Simulation summary

compound  case  method  remark  hole effective mass (harmonic mean over directions) [m0]
InCl3  2D slab, lattice parameters set to InBr3 values  HSE06  doubtful  5.879